First-principles data

crystal & symmetry & system & functional & remark & surface formation energy [J/m2] \\
\hline
La$_3$Fe$_2$N$_3$P$_2$(100) surface & I4/mmm & 7.5-Å-thick slab & DFT-LDA & doubtful: it includes the strain energy of another functional's geometry & 1.96 \\
ScRu$_2$P$_2$(100) surface & I4/mmm & 7.9-Å-thick slab & r2SCAN-L & doubtful: it includes the strain energy of another functional's geometry & 1.84 \\